GeLi$_{2}$S$_{4}$Sr [I$\bar{4}$2m] was studied in rev-vdW-DF2, where its density equals 3.02 g/cm³ and its energy above competing phases equals -41 meV/atom. Experimentally, GeLi2S4Sr (I-42m) has a density of 3.027 g/cm³ (tetragonal, calculated from X-ray cell).
Within DFT-r2SCAN, bismuth orthoborate [R$\bar{3}$c] is found to have a magnetic moment of 0.00 μB/atom.
BrCa$_{4}$IN$_{2}$ [R$\bar{3}$m] was studied in DFT-r2SCAN, where its volume equals 21.6 Å³/atom.
Within r²SCAN+U, harmonic, LuO$_{3}$Ti [Pnma] is found to have a lowest optical phonon at Γ (negative if imaginary) by r2SCAN+U of 78 cm⁻¹, a highest phonon at Γ without the LO shift by r2SCAN+U of 642 cm⁻¹, a lowest phonon among the waves that double the cell (negative if imaginary) by r2SCAN+U of 61 cm⁻¹, a most imaginary phonon (negative, or 0 if there is none) by r2SCAN+U of 0 cm⁻¹, a top of the phonon spectrum by r2SCAN+U of 668 cm⁻¹ and a mean phonon frequency by r2SCAN+U of 334 cm⁻¹.
Within DFT-r2SCAN, HfO$_{4}$Pb$_{2}$ [P2$_{1}$/c] is found to have a density of 8.54 g/cm³, an energy above competing phases of 55 meV/atom and a cohesive energy of 5.62 eV/atom.
Within PBEsol, from the optical spectrum, B$_{2}$NaP$_{2}$ [Pmm2] (wavelength: 633, thickness: 10) is found to have a plasma energy of the free electrons of 4.56 eV.
Au$_{3}$CsTe$_{2}$ [P$\bar{3}$m1] was studied in DFT-r2SCAN, where its formation energy equals -0.45 eV/atom.
Within DFT-HSE06, PPtS [P2$_{1}$/c] is found to have a calculated least direct gap of 2.19 eV.
MgIrBi [F-43m] was studied in r²SCAN, for the best-conducting or the mean polarisation (remark: above a zero of ε1 at 3.25 eV that is too damped to count), where its energy of the lowest plasmon for the best-conducting or the mean polarisation equals 14.37 eV.
Within DFT-r2SCAN, C$_{3}$Ti$_{2}$W [P6$_{3}$/mmc] is found to have a formation energy of -0.74 eV/atom.
Cu$_{4}$InMn$_{2}$Sn [R$\bar{3}$m] was studied in DFT-r2SCAN, where its root-mean-square Fermi velocity equals 9.53 10⁵ m/s and its excess of the majority spin's squared plasma frequency over the minority's equals 21.6 eV².
Po$_{2}$Pt [P$\bar{3}$m1] was studied in r²SCAN+rVV10, where its volume equals 27.6 Å³/atom.
Within DFT-r2SCAN, alpha-Al2O3 [R-3c] is found to have a calculated Kane energy of the transition across the least direct gap of 4.58 eV.
Within r²SCAN+rVV10, F$_{2}$K$_{2}$S$_{2}$Zr [C2/m] is found to have a formation energy of -2.64 eV/atom.
Within r²SCAN+rVV10 with independent particles and HSE06's gap, at 589 nm, caesium dibromochloride [P2/m] (gap: HSE06, wavelength: 589, thickness: 500) is found to have a refractive index at 589 nm, if that lies below the direct gap of 2.23 and a birefringence at 589 nm, if that lies below the direct gap of 0.968.
Within r²SCAN+rVV10, Br$_{7}$Li$_{3}$Pd$_{2}$ [P$\bar{1}$] (without spin polarization) is found to have a density of 4.31 g/cm³ and a cohesive energy of 2.98 eV/atom.